Computed values

We ran r2SCAN+rVV10 on monoclinic (P21/c) ZrO2 with Er on 6.25% of the cation sites and compensating vacancies on 1.56% of the O sites (clamped to the polar phase's (001) plane at -2% biaxial strain, in its own lowest orientation, one quasi-random Zr30Er2O63 cell) and found that its effective coordination number of Er is 6.8, its mean bond length of erbium atoms is 2.240 Å, its effective coordination number of Zr is 6.5, its mean bond length of zirconium atoms is 2.119 Å, its effective coordination number of O is 3.4 and its mean bond length of oxygen atoms is 2.124 Å.